Q: What does HSE06 give for Cu3SbSe4 [I-42m]?
A: The C33 is 81.6 GPa, the C44 is 36.8 GPa and the C66 is 37.6 GPa.

Q: What does BLYP give for fluorite urania?
A: The C33 is 356 GPa, the C44 is 58.8 GPa and the C66 is 58.8 GPa.
Experiment gives UO2 (Fm-3m) a C44 of 64.1 GPa (fluorite, single crystal).

Q: What does optB88-vdW give for alunite (KAl₃S₂O₁₄H₆)?
A: The C33 is 76.9 GPa, the C44 is 47.8 GPa and the C66 is 69.6 GPa.

Q: What does BLYP give for Li₂B₄O₇ (LTB) [I4₁cd, No. 110]?
A: The C33 is 42.8 GPa, the C44 is 54.2 GPa and the C66 is 52.2 GPa.
Experimentally, it has a C33 of 56.8 GPa (tetragonal (4mm), single crystal), a C44 of 57.3 GPa (tetragonal) and a C66 of 46.4 GPa (tetragonal).